DFT results

Si on C's site next to Ti on Si's site in 4H-SiC (P63mc) (4H polytype, charge -1, spin 1/2, on the quasi-cubic site of C and the quasi-cubic site of Si, about Cs symmetry, nucleus: C with 4 Si at 1.92 to 1.97 Å and 1 Ti at 2.36 Å, 2.36 Å from the atom with the most spin) was studied in HSE, where its ¹³C hyperfine tensor eigenvalue with the smallest absolute value equals 0.98 MHz, its intermediate-magnitude principal value of the ¹³C hyperfine tensor equals -6.64 MHz, its largest-magnitude principal value of the ¹³C hyperfine tensor equals -9.15 MHz and its part of the ¹³C hyperfine constant a_iso due to core-electron spin polarization equals -2.35 MHz.
The Sn_C–Be_C center in diamond (carbon) (charge +1, spin 1/2, about Cs symmetry, nucleus: C with 4 C at 1.50 to 1.55 Å, 1.5 Å from the atom with the most spin, mean of 2 alike) was studied in HSE, where its ¹³C hyperfine tensor eigenvalue with the smallest absolute value equals -5.07 MHz, its intermediate-magnitude principal value of the ¹³C hyperfine tensor equals -8.48 MHz, its largest-magnitude principal value of the ¹³C hyperfine tensor equals -9.15 MHz and its part of the ¹³C hyperfine constant a_iso due to core-electron spin polarization equals -0.27 MHz.